Computed values

1. Cl_O defect in amorphous InGaZnO₄ with a low mass density of 4.75 g cm⁻³, mean over sites, Fermi level at the conduction band minimum, against ½Cl₂ and ½O₂: HSE06 (relaxed in HSE06) (remark: a learned potential made the glass; not checked against measurements; some of its traps are shallow in r2SCAN, and may ionise in a larger cell) charged-state formation energy (q = -1) 1.66 eV
2. Mo(CO)₅ adsorbed on the Mo(111) surface: r²SCAN+rVV10//rev-vdW-DF2 (remark: the same calculation in rev-vdW-DF2 missed its lab check; some starts fell apart, so it may be short-lived) formation energy relative to Mo(s), CH₄(g), H₂O(g) and H₂(g) 6.05 eV
3. SiH on (010)-oriented NiSi with a mixed Ni/Si terminating layer (crystal axes chosen so that b < a < c): r²SCAN+rVV10//rev-vdW-DF2 (remark: the same calculation in rev-vdW-DF2 missed its lab check) formation energy with SiH₄(g) and H₂(g) as reference states -0.91 eV
4. Co(PF3) adsorbed on Si-terminated CoSi2(111): RPBE//rev-vdW-DF2 (remark: the same calculation in rev-vdW-DF2 missed its lab check) formation energy relative to Co(s), HF(g), PH₃(g) and H₂(g) -2.70 eV
5. CF2 adsorbed on Rh(211): rev-vdW-DF2 (remark: this method missed its lab check) reaction energy to form it from the gases HF, CH₄ and H₂ 1.57 eV
6. oxygen interstitial defect in amorphous In-Ga-Zn oxide of metal composition In:Ga:Zn = 1:3:2, at a site where it rests at charge 0 as a peroxide ion, with O bonded to Ga at 1.87 Å, Zn at 2.13 Å, In at 2.46 Å, and O bonded to In at 2.18 Å, In at 2.26 Å, Fermi level at the conduction band minimum, against ½O2: DD-PBE0 (remark: a learned potential made the glass; not checked against measurements, and a related check on crystals missed; a single hole may be bound too weakly; one site in one model) charged-state formation energy (q = -1) -0.57 eV
7. cyclo[C(CH2CH3)CH2CH2CH2CH2CH2] adsorbed on Ru(10-11): r²SCAN+rVV10//rev-vdW-DF2 (remark: the same calculation in rev-vdW-DF2 missed its lab check) formation energy with CH₄(g) and H₂(g) as reference states 5.19 eV
8. substitutional N on the O site in amorphous In-Ga-O (In:Ga = 2:1), on a threefold O site with Ga (1.85, 1.87 Å) and In (2.30 Å) neighbors in the defect-free host, Fermi energy at the conduction band edge, with respect to ½N₂ and ½O₂: DD-PBE0 (remark: a learned potential made the glass; not checked against measurements, and a related check on crystals missed; a single hole may be bound too weakly; one site in one model; may include the glass's own relaxation) charged-state formation energy (q = 0) 4.45 eV
9. Pt(CO) adsorbed on Si-terminated PtSi(011) (axes b < a < c): RPBE//rev-vdW-DF2 (remark: the same calculation in rev-vdW-DF2 missed its lab check) formation energy relative to Pt(s), CH₄(g), H₂O(g) and H₂(g) 1.07 eV
10. one added water molecule (whole or as two hydroxyls) in amorphous In-Zn oxide (In:Zn = 2:1), at a site beside a void where it rests at charge 0 as two hydroxyls, with O bonded to Zn at 2.00 Å, In at 2.17 Å, In at 2.56 Å, and O bonded to Zn at 1.93 Å, Zn at 1.98 Å, In at 2.55 Å, Fermi level at the conduction band minimum, against water vapour: r2SCAN (remark: a learned potential made the glass; not checked against measurements, and a related check on crystals missed; without dispersion; one site in one model) charged-state formation energy (q = 0) -1.42 eV
11. CHCHCCCHCHC adsorbed on the Ir(211) surface: RPBE//rev-vdW-DF2 (remark: the same calculation in rev-vdW-DF2 missed its lab check) formation energy with CH₄(g) and H₂(g) as reference states 9.14 eV
12. one Cl atom replacing one O atom in amorphous In-Ga-Zn oxide (In:Ga:Zn atomic ratio 2:1:1), Fermi level at the conduction band edge, reference states ½Cl₂ and ½O₂, oxygen site with original nearest neighbors Zn (1.94 Å) and In (2.12, 2.14, 2.19 Å): HSE06 (remark: a learned potential made the glass; not checked against measurements; one site in one model; includes a lasting rearrangement of the glass) charged-state formation energy (q = +1) 2.01 eV, charged-state formation energy (q = -1) 3.04 eV
13. SiHN(CH3)2 adsorbed on Si-terminated ZrSi2(021) (axes c < a < b): r²SCAN+rVV10//rev-vdW-DF2 (remark: the same calculation in rev-vdW-DF2 missed its lab check) reaction energy of formation from gaseous CH₄, NH₃, SiH₄ and H₂ 0.65 eV
14. AlFI adsorbed on the Al/Ir-terminated IrAl(110) surface: rev-vdW-DF2 (remark: this method missed its lab check; some starts fell apart, so it may be short-lived) formation energy relative to Al(s), HF(g), HI(g) and H₂(g) -4.43 eV
15. MoH on Si-terminated tetragonal MoSi₂(112): optB88-vdW//rev-vdW-DF2 (remark: the same calculation in rev-vdW-DF2 missed its lab check) formation energy using bulk molybdenum and the gas-phase H₂ molecule as references 0.32 eV